Relaxed structures from a DFT study of Be on Si's site next to Be on Si's site in SiC (P63mc); 4H polytype, on the hexagonal site of Si and the hexagonal site of Si

They can include metastable forms, forms that only their symmetry keeps from distorting, and reference structures, such as a clean host or a free molecule. Many lattices were held, and may come from another functional. Learned potentials proposed many of the starting structures, and made any amorphous part.

A supercell with the defect (2 Be, 80 C and 78 Si atoms, charge -1, net moment 1 μB), relaxed in HSE06:
160
Lattice="-6.1558 10.6622 0 7.6948 -2.6655 -10.0772 -12.3116 -5.3311 0" pbc="T T T"
C -6.156 -5.329 -8.19
C -3.076 -5.331 -8.194
C -7.697 -2.664 -8.191
C -4.616 -2.665 -8.19
C -1.539 -2.665 -8.187
C 1.539 -2.663 -8.185
C 4.617 -2.663 -8.185
C -9.234 -0.001 -8.188
C -6.155 0.001 -8.19
C -3.077 0.002 -8.189
C 0 0.001 -8.187
C 3.077 0.002 -8.188
C -10.773 2.662 -8.192
C -7.698 2.663 -8.186
C -4.617 2.665 -8.195
C -1.536 2.665 -8.185
C 1.539 2.665 -8.187
C -6.157 5.336 -8.183
C -3.078 5.339 -8.184
C 0 5.331 -8.185
Si -4.614 -6.222 -7.574
Si -3.077 -3.557 -7.56
Si 0 -3.556 -7.556
Si -6.16 -3.55 -7.562
Si -7.695 -0.888 -7.556
Si -4.618 -0.886 -7.564
Si -1.54 -0.888 -7.558
Si 1.539 -0.888 -7.553
Si 4.613 -0.887 -7.556
Si -9.231 1.776 -7.561
Si -6.154 1.782 -7.564
Si -3.083 1.783 -7.565
Si -0.003 1.778 -7.557
Si 3.077 1.778 -7.552
Si -7.692 4.44 -7.561
Si -4.619 4.441 -7.564
Si -1.544 4.442 -7.56
Si 1.539 4.441 -7.557
Si -3.08 7.108 -7.556
Si -0.001 7.107 -7.559
C -7.695 -6.216 -5.662
C -9.234 -3.554 -5.661
C -3.079 -3.56 -5.665
C -6.162 -3.55 -5.67
C -10.774 -0.89 -5.661
C -7.695 -0.893 -5.665
C -4.618 -0.886 -5.668
C -1.54 -0.89 -5.661
C 1.543 -0.886 -5.663
C -12.313 1.775 -5.663
C -9.234 1.772 -5.664
C -6.157 1.774 -5.662
C -3.08 1.776 -5.663
C -0.001 1.775 -5.66
C -10.761 4.431 -5.679
C -7.698 4.442 -5.665
C -4.619 4.443 -5.66
C -1.541 4.442 -5.661
C -6.157 7.11 -5.658
C -3.077 7.112 -5.658
Si -6.152 -5.321 -5.071
Si -4.619 -2.676 -5.05
Si -9.227 -5.322 -5.003
Si -10.769 -2.669 -5.035
Si -7.7 -2.672 -5.005
Si -1.542 -2.667 -5.036
Si -9.23 -0.005 -5.04
Si -6.159 -0.005 -5.037
Si -3.078 -0.001 -5.039
Si 0.005 -0.002 -5.037
Si -13.848 2.672 -5.036
Si -10.771 2.66 -5.045
Si -7.696 2.666 -5.041
Si -4.619 2.666 -5.04
Si -1.539 2.664 -5.041
Si -9.241 5.328 -5.025
Si -6.161 5.332 -5.038
Si -3.08 5.333 -5.04
Si 0 5.329 -5.039
Si -4.616 8.003 -5.033
C -4.617 -2.53 -3.191
C -10.756 2.644 -3.157
C -11.998 5.221 -3.241
C -9.238 5.309 -3.165
C -9.221 -5.337 -3.148
C -10.773 -2.669 -3.148
C -7.696 -2.671 -3.149
C -12.315 -0.005 -3.148
C -9.233 -0.004 -3.15
C -6.152 0 -3.147
C -3.074 0.006 -3.148
C 0.001 -0.003 -3.147
C -13.848 2.667 -3.148
C -7.693 2.66 -3.149
C -4.617 2.665 -3.148
C -1.539 2.665 -3.149
C -6.166 5.331 -3.147
C -3.08 5.332 -3.149
C -7.694 7.994 -3.147
C -4.611 7.994 -3.145
Si -10.746 -4.456 -2.525
Si -12.307 -1.783 -2.521
Si -9.219 -1.795 -2.522
Si -6.197 -1.813 -2.5
Si -3.063 -1.778 -2.503
Si -13.851 0.89 -2.518
Si -10.773 0.872 -2.515
Si -7.697 0.883 -2.516
Si -4.618 0.885 -2.517
Si -1.531 0.889 -2.518
Si -12.305 3.532 -2.505
Si -15.38 3.587 -2.519
Si -9.239 3.562 -2.517
Si -6.158 3.555 -2.52
Si -3.078 3.554 -2.52
Si -7.727 6.217 -2.514
Si -4.622 6.223 -2.52
Si -6.149 8.881 -2.52
Be -7.969 -4.276 -2.389
Be -10.772 6.111 -2.395
C -10.77 -4.446 -0.625
C -12.31 -1.778 -0.624
C -9.231 -1.776 -0.623
C -6.158 -1.775 -0.613
C -13.849 0.889 -0.623
C -10.771 0.888 -0.622
C -7.695 0.889 -0.621
C -4.616 0.889 -0.62
C -1.537 0.889 -0.622
C -15.388 3.553 -0.621
C -12.31 3.557 -0.624
C -9.234 3.558 -0.623
C -6.156 3.554 -0.623
C -3.078 3.554 -0.624
C -13.856 6.224 -0.619
C -10.769 6.234 -0.604
C -7.696 6.22 -0.621
C -4.618 6.219 -0.623
C -9.229 8.889 -0.615
C -6.154 8.883 -0.623
Si -10.766 -2.67 -0.009
Si -7.692 -2.692 -0.01
Si -12.311 -0.001 -0.003
Si -9.232 -0.006 -0.001
Si -6.158 -0.006 0.001
Si -3.078 -0.001 0.001
Si 0.006 -0.001 -0.007
Si -16.924 2.667 -0.003
Si -13.852 2.671 -0.004
Si -10.773 2.671 -0.003
Si -7.7 2.668 -0.001
Si -4.619 2.665 -0.001
Si -1.539 2.665 -0.004
Si -15.364 5.339 -0.013
Si -9.257 5.348 -0.012
Si -6.161 5.332 -0.002
Si -3.08 5.332 -0.003
Si -12.321 5.366 -0.044
Si -10.777 7.979 -0.011
Si -7.695 7.994 0

A supercell with the defect (2 Be, 80 C and 78 Si atoms, charge -1, net moment 3 μB), relaxed in HSE06:
160
Lattice="-6.1558 10.6622 0 7.6948 -2.6655 -10.0772 -12.3116 -5.3311 0" pbc="T T T"
C -6.156 -5.331 -8.193
C -3.078 -5.329 -8.188
C -7.695 -2.666 -8.19
C -4.616 -2.664 -8.192
C -1.538 -2.663 -8.187
C 1.541 -2.665 -8.188
C 4.617 -2.667 -8.191
C -9.235 0.001 -8.189
C -6.157 0.001 -8.19
C -3.077 0 -8.187
C 0.002 0 -8.188
C 3.079 0 -8.192
C -10.773 2.665 -8.189
C -7.701 2.664 -8.183
C -4.619 2.661 -8.183
C -1.536 2.663 -8.192
C 1.54 2.665 -8.188
C -6.155 5.338 -8.187
C -3.077 5.33 -8.189
C 0.001 5.331 -8.188
Si -4.617 -6.219 -7.561
Si -6.154 -3.554 -7.56
Si -3.079 -3.551 -7.559
Si 0.001 -3.555 -7.558
Si -7.695 -0.886 -7.564
Si -4.618 -0.886 -7.558
Si -1.539 -0.887 -7.557
Si 1.541 -0.889 -7.556
Si 4.617 -0.89 -7.56
Si -9.234 1.779 -7.558
Si -6.157 1.781 -7.56
Si -3.081 1.781 -7.562
Si -0.003 1.778 -7.56
Si 3.077 1.774 -7.559
Si -7.691 4.442 -7.565
Si -4.619 4.439 -7.564
Si -1.542 4.439 -7.563
Si 1.539 4.442 -7.559
Si -3.078 7.105 -7.561
Si -0.001 7.108 -7.559
C -7.695 -6.223 -5.671
C -9.234 -3.558 -5.666
C -6.154 -3.554 -5.673
C -3.081 -3.547 -5.666
C -10.774 -0.89 -5.662
C -7.696 -0.884 -5.669
C -4.618 -0.888 -5.668
C -1.537 -0.887 -5.661
C 1.545 -0.886 -5.664
C -12.312 1.777 -5.662
C -9.239 1.777 -5.659
C -6.16 1.777 -5.66
C -3.078 1.776 -5.661
C 0.002 1.777 -5.662
C -10.774 4.444 -5.67
C -7.694 4.444 -5.666
C -4.618 4.443 -5.662
C -1.539 4.442 -5.663
C -6.155 7.111 -5.661
C -3.078 7.108 -5.663
Si -7.692 -2.677 -5.054
Si -9.245 5.343 -5.052
Si -9.217 -5.33 -5.011
Si -6.154 -5.322 -5.026
Si -10.768 -2.668 -5.038
Si -4.622 -2.667 -5.019
Si -1.539 -2.664 -5.038
Si -9.234 -0.001 -5.04
Si -6.153 -0.001 -5.04
Si -3.079 -0.002 -5.038
Si 0.008 0 -5.037
Si -13.849 2.67 -5.037
Si -10.776 2.672 -5.038
Si -7.698 2.669 -5.04
Si -4.617 2.666 -5.042
Si -1.538 2.664 -5.041
Si -6.155 5.335 -5.04
Si -3.078 5.332 -5.042
Si 0 5.332 -5.04
Si -4.613 8.003 -5.037
C -9.219 -5.333 -3.154
C -4.614 -2.665 -3.163
C -7.694 -2.531 -3.198
C -6.152 0.006 -3.15
C -12.384 5.307 -3.179
C -9.123 5.272 -3.194
C -3.076 5.328 -3.15
C -10.775 -2.668 -3.149
C -12.313 -0.004 -3.149
C -9.237 0.005 -3.149
C -3.073 -0.006 -3.148
C 0.01 0.003 -3.148
C -13.855 2.656 -3.15
C -10.779 2.666 -3.148
C -7.694 2.664 -3.148
C -4.617 2.666 -3.15
C -1.539 2.663 -3.15
C -6.146 5.333 -3.149
C -7.69 8.001 -3.15
C -4.611 7.998 -3.147
Si -10.732 -4.45 -2.518
Si -12.311 -1.782 -2.52
Si -9.248 -1.787 -2.503
Si -6.126 -1.797 -2.512
Si -3.093 -1.801 -2.524
Si -13.85 0.888 -2.519
Si -10.781 0.89 -2.515
Si -7.694 0.882 -2.514
Si -4.609 0.886 -2.52
Si -1.532 0.883 -2.521
Si -15.376 3.579 -2.521
Si -12.323 3.573 -2.513
Si -9.253 3.55 -2.502
Si -6.155 3.556 -2.519
Si -3.076 3.552 -2.521
Si -7.687 6.234 -2.51
Si -4.609 6.225 -2.519
Si -6.149 8.889 -2.521
Be -7.681 -4.579 -2.382
Be -10.977 6.387 -2.394
C -10.77 -4.442 -0.621
C -12.311 -1.778 -0.624
C -9.234 -1.777 -0.618
C -6.151 -1.779 -0.622
C -13.85 0.887 -0.623
C -10.772 0.888 -0.621
C -7.693 0.886 -0.621
C -4.615 0.887 -0.624
C -1.537 0.886 -0.625
C -9.235 3.549 -0.618
C -15.387 3.557 -0.622
C -12.314 3.552 -0.62
C -6.155 3.554 -0.623
C -3.077 3.553 -0.625
C -13.853 6.224 -0.601
C -10.781 6.206 -0.621
C -7.694 6.22 -0.621
C -4.615 6.22 -0.623
C -9.233 8.88 -0.625
C -6.154 8.885 -0.624
Si -12.306 -5.331 -0.005
Si -10.771 -2.67 -0.002
Si -7.691 -2.693 -0.015
Si -12.313 -0.001 -0.002
Si -9.233 -0.003 0
Si -6.154 -0.009 -0.003
Si -3.078 -0.008 -0.006
Si -16.924 2.67 -0.005
Si -13.851 2.67 -0.004
Si -10.78 2.669 0
Si -7.697 2.665 0
Si -4.617 2.663 -0.003
Si -1.539 2.662 -0.004
Si -15.367 5.346 -0.011
Si -9.261 5.342 -0.022
Si -6.158 5.332 -0.002
Si -3.078 5.33 -0.003
Si -12.32 5.35 -0.023
Si -10.773 7.969 -0.018
Si -7.697 7.996 -0.004
